Simulation summary

Crystal & System & Functional & Remark & ΔE$_{ads}$ for the molecularly adsorbed state (negative = stable) [eV] \\
\hline
methylated a-SiO$_2$ slab modeling SiOCH, bearing 2.8 Si-CH$_3$ groups and 1.4 OH groups per nm² & Si2H6 adsorbed, surface cell area 1.45 nm² & r2SCAN+rVV10 & not checked against measurements; one patch of a glass that a learned potential made; the slab may have a lower form & -0.41 \\
pristine W(110) & tricarbonyl(2,3-dimethylbutadiene)ruthenium adsorbed, surface cell area 1.13 nm² & rev-vdW-DF2//r2SCAN+rVV10 & this method missed its lab check on desorption & -5.03 \\
pristine Ru(0001) & TiCl4 adsorbed on a full inhibitor layer of aniline (bound by aniline → C6H6N* + ½ H2; 1.9 per nm²), surface cell area 1.57 nm² & rev-vdW-DF2//r2SCAN+rVV10 & not checked against measurements & -2.26 \\
amorphous Al$_2$O$_3$ film surface with an areal OH density of 7.2/nm² & MoO2Cl2 adsorbed on a full inhibitor layer of 1,2-ethanedithiol (bound by ethanedithiol + OH* → C2H5S2* + H2O; 2.7 per nm²), surface cell area 1.11 nm² & ωB97M-V//r2SCAN+rVV10 & not checked against measurements; includes a rearrangement of the surface; one patch of a glass that a learned potential made; the slab has a lower form & -1.11 \\